Q: What does r2SCAN give for intermetallic InGa2Sn [Pmmn, orthorhombic]?
A: The orbital-resolved DOS at E_F for In 5s (eV⁻¹ per In atom) is 0.090, the orbital-resolved DOS at E_F for In 5p (eV⁻¹ per In atom) is 0.31, the orbital-resolved DOS at E_F for Ga 4s (eV⁻¹ per Ga atom) is 0.073, the orbital-resolved DOS at E_F for Ga 4p (eV⁻¹ per Ga atom) is 0.34, the orbital-resolved DOS at E_F for Sn 5s (eV⁻¹ per Sn atom) is 0.070 and the orbital-resolved DOS at E_F for Sn 5p (eV⁻¹ per Sn atom) is 0.42.

Task: estimate the HSE06 result for the cadmium antimonide CdSb [Pbca, orthorhombic].
Answer: calculated band gap E_g 0.53 eV
When CdSb (Pbca) is measured, the band gap is 0.45 eV (298 K).